First-principles data

HSE06 on r2SCAN geometries predicts that an O atom (bonded to 2 In and 1 Ga; 2.35 Å from the defect) at an O vacancy (charge 0; the missing O was bonded to 1 In, 1 Ga and 2 Zn; nearest metals In at 1.6 Å, Zn at 1.8 Å, Ga at 2.3 Å, Zn at 2.8 Å and Ga at 3.4 Å) in InGaZnO₄ (amorphous, quench rate = 270 K/ps) (remark: such values missed their lab check; a learned potential made the glass) has a nuclear quadrupole coupling constant C_Q of ¹⁷O of 6.76 MHz.
r2SCAN with semicore states gives an O atom (bonded to 2 In and 1 Ga at 1.81 to 2.17 Å) in amorphous 4:2:3 indium-gallium-zinc oxide (undefected host, quenched structure no. 3) (remark: such values missed their lab check; a learned potential made the glass) a nuclear quadrupole coupling constant C_Q of ¹⁷O of 4.98 MHz.
HSE06 on r2SCAN geometries gives an O atom (neighbours In at 2.16 Å (which has 5 O), In at 2.17 Å (6 O), In at 2.28 Å (4 O), In at 2.59 Å (5 O); 3.4 Å from the defect) at an O vacancy (charge 0; the missing O was bonded to 2 In and 2 Ga; nearest metals In at 2.1 Å, In at 2.1 Å, Ga at 2.1 Å, Ga at 2.4 Å and In at 3.5 Å) in amorphous 3:2:1 indium-gallium-zinc oxide (remark: such values missed their lab check; a learned potential made the glass) a nuclear quadrupole coupling constant C_Q of ¹⁷O of 4.05 MHz and an EFG asymmetry parameter η of 0.33.
r²SCAN predicts that an O atom (bonded to 2 In, 1 Ga and 1 Zn at 1.86 to 2.24 Å) in amorphous In-Ga-Zn oxide (In:Ga:Zn = 1:2:1) (defect-free, quenched sample 2) (remark: such values missed their lab check; a learned potential made the glass; the sign means little, as η is near 1) has a nuclear quadrupole coupling constant C_Q of ¹⁷O of -2.50 MHz and an EFG asymmetry parameter η of 0.98.
r2SCAN with semicore states predicts that an O atom (bonded to 1 In and 2 Ga at 1.84 to 2.06 Å) in amorphous 2:1:1 indium-gallium-zinc oxide (undefected host, quenched structure no. 3) (remark: such values missed their lab check; a learned potential made the glass) has a nuclear quadrupole coupling constant C_Q of ¹⁷O of 5.24 MHz.
HSE06 on r2SCAN geometries predicts that an O atom (bonded to 4 Ga; 2.64 Å from the defect) at an O vacancy holding one H (charge +1; as H on metal; the missing O was bonded to 3 Ga; nearest metals Ga at 1.9 Å, Ga at 2.2 Å, Ga at 2.3 Å, Ga at 3.3 Å and Ga at 3.7 Å) in amorphous Ga2O3 (remark: such values missed their lab check; a learned potential made the glass) has a nuclear quadrupole coupling constant C_Q of ¹⁷O of -3.35 MHz.
r²SCAN predicts that an O atom (bonded to 1 Ga and 2 Zn; 3.68 Å from the defect) at interstitial H (charge -1; as H on metal; nearest metals Ga at 1.7 Å, In at 1.8 Å, Zn at 2.7 Å, In at 3.2 Å and In at 3.3 Å) in amorphous 3:1:1 indium-gallium-zinc oxide (remark: such values missed their lab check; a learned potential made the glass; usually not the lowest form at this charge; the sign means little, as η is near 1) has a nuclear quadrupole coupling constant C_Q of ¹⁷O of 4.81 MHz and an EFG asymmetry parameter η of 0.95.
LAK on r2SCAN geometries gives an O atom (bonded to 1 In, 1 Ga and 1 Zn; to 1 In, 1 Ga and 2 Zn without the defect; 2.87 Å from the defect) at an O vacancy holding two H (charge +2; as one H on metal and a hydroxyl; the missing O was bonded to 1 In and 3 Zn; nearest metals Zn at 1.9 Å, Zn at 2.0 Å, Zn at 2.4 Å, In at 2.6 Å and Ga at 3.1 Å) in amorphous In-Ga-Zn oxide (In:Ga:Zn = 1:1:4) (remark: such values missed their lab check; a learned potential made the glass) a nuclear quadrupole coupling constant C_Q of ¹⁷O of 4.05 MHz.
r²SCAN predicts that an O atom (bonded to 3 In at 2.09 to 2.12 Å) in amorphous form of In₂O₃ (undefected host, quenched structure no. 3) (remark: such values missed their lab check; a learned potential made the glass) has a nuclear quadrupole coupling constant C_Q of ¹⁷O of 4.08 MHz and an EFG asymmetry parameter η of 0.58.
HSE06 on r2SCAN geometries gives an O atom (bonded to 1 In and 3 Ga; 2.86 Å from the defect) at an O vacancy holding one H (charge +1; as H on metal; the missing O was bonded to 1 In, 1 Ga and 1 Zn; nearest metals Ga at 1.8 Å, Zn at 1.9 Å, In at 2.2 Å, In at 3.5 Å and Ga at 3.5 Å) in amorphous 2:1:2 indium-gallium-zinc oxide (remark: such values missed their lab check; a learned potential made the glass) a nuclear quadrupole coupling constant C_Q of ¹⁷O of -1.59 MHz.
HSE06 on r2SCAN geometries predicts that an O atom (bonded to 2 Ga and 2 Zn; 3.70 Å from the defect) at interstitial H (charge -1; as a hydroxyl; nearest metals Zn at 2.4 Å, Ga at 2.4 Å, Zn at 2.6 Å, Ga at 2.9 Å and Zn at 3.2 Å) in amorphous In-Ga-Zn oxide (In:Ga:Zn = 1:3:6) (remark: such values missed their lab check; a learned potential made the glass; it may ionize in a larger cell; metals trap two of the electrons, and in HSE06 such forms are almost never as stable as charge +1; the sign means little, as η is near 1) has a nuclear quadrupole coupling constant C_Q of ¹⁷O of -2.62 MHz.
HSE06 on r2SCAN geometries gives an O atom (bonded to 2 In, 1 Ga and 1 Zn; 2.79 Å from the defect) at interstitial H (charge -1; as a hydroxyl; nearest metals Zn at 2.4 Å, Zn at 2.4 Å, In at 2.7 Å, In at 2.7 Å and Ga at 2.7 Å) in amorphous 5:1:3 indium-gallium-zinc oxide (remark: such values missed their lab check; a learned potential made the glass; it may ionize in a larger cell; metals trap two of the electrons, and in HSE06 such forms are almost never as stable as charge +1; the sign means little, as η is near 1) a nuclear quadrupole coupling constant C_Q of ¹⁷O of -1.55 MHz.
HSE06 on r2SCAN geometries predicts that an O atom (bonded to 3 In and 1 Zn; 3.06 Å from the defect) at an O vacancy (charge 0; the missing O was bonded to 2 In and 1 Zn; nearest metals In at 1.7 Å, Zn at 2.0 Å, In at 2.2 Å, In at 3.1 Å and Zn at 3.8 Å) in indium zinc oxide (amorphous, 1 In per 1 Zn) (remark: such values missed their lab check; a learned potential made the glass) has a nuclear quadrupole coupling constant C_Q of ¹⁷O of 2.03 MHz.
LAK on r2SCAN geometries predicts that an O atom (bonded to 1 In, 1 Ga and 2 Zn; 3.37 Å from the defect) at interstitial H (charge -1; as a hydroxyl; nearest metals In at 2.5 Å, In at 2.6 Å, In at 2.8 Å, Zn at 2.8 Å and Ga at 3.0 Å) in amorphous In-Ga-Zn oxide (In:Ga:Zn = 1:1:2) (remark: such values missed their lab check; a learned potential made the glass; metals trap two of the electrons, and in HSE06 such forms are almost never as stable as charge +1; includes a lasting rearrangement of the glass) has a nuclear quadrupole coupling constant C_Q of ¹⁷O of 3.16 MHz.
r²SCAN gives an O atom (bonded to 3 Ga; 3.98 Å from the defect) at an O vacancy holding two H (charge +2; as one H on metal and a hydroxyl; the missing O was bonded to 2 Ga and 2 Zn; nearest metals Ga at 1.8 Å, Zn at 2.2 Å, Ga at 2.3 Å, Zn at 2.5 Å and Ga at 3.2 Å) in gallium zinc oxide (amorphous, 5 Ga per 1 Zn) (remark: such values missed their lab check; a learned potential made the glass) a nuclear quadrupole coupling constant C_Q of ¹⁷O of 4.42 MHz and an EFG asymmetry parameter η of 0.81.
r²SCAN predicts that an O atom (bonded to 2 In and 1 Zn; 3.66 Å from the defect) at an O vacancy (charge +2; the missing O was bonded to 1 In, 1 Ga and 2 Zn; nearest metals Zn at 2.0 Å, Ga at 2.1 Å, In at 2.3 Å, Zn at 2.8 Å and Zn at 3.0 Å) in amorphous 5:1:6 indium-gallium-zinc oxide (remark: such values missed their lab check; a learned potential made the glass) has a nuclear quadrupole coupling constant C_Q of ¹⁷O of 5.21 MHz and an EFG asymmetry parameter η of 0.68.
LAK on r2SCAN geometries predicts that an O atom (bonded to 2 In and 2 Zn at 1.96 to 2.52 Å) in indium zinc oxide (amorphous, 2 In per 1 Zn) (undefected host, quenched structure no. 2) (remark: such values missed their lab check; a learned potential made the glass) has a nuclear quadrupole coupling constant C_Q of ¹⁷O of 2.56 MHz.
r²SCAN predicts that an O atom (bonded to 1 In and 3 Zn; 3.18 Å from the defect) at an O vacancy (charge 0; the missing O was bonded to 1 In, 1 Ga and 2 Zn; nearest metals Ga at 1.7 Å, In at 1.9 Å, Zn at 2.0 Å, Zn at 2.6 Å and Ga at 2.8 Å) in amorphous 2:1:3 indium-gallium-zinc oxide (remark: such values missed their lab check; a learned potential made the glass; it may ionize in a larger cell) has a nuclear quadrupole coupling constant C_Q of ¹⁷O of 2.87 MHz and an EFG asymmetry parameter η of 0.42.
LAK on r2SCAN geometries gives an O atom (bonded to 2 In and 1 Ga; 2.99 Å from the defect) at interstitial H (charge -1; as a hydroxyl; nearest metals Ga at 2.4 Å, Ga at 2.5 Å, Ga at 2.5 Å, Ga at 2.7 Å and In at 3.3 Å) in amorphous In-Ga-Zn oxide (In:Ga:Zn = 1:3:2) (remark: such values missed their lab check; a learned potential made the glass; it may ionize in a larger cell; metals trap two of the electrons, and in HSE06 such forms are almost never as stable as charge +1; the sign means little, as η is near 1) a nuclear quadrupole coupling constant C_Q of ¹⁷O of 4.61 MHz.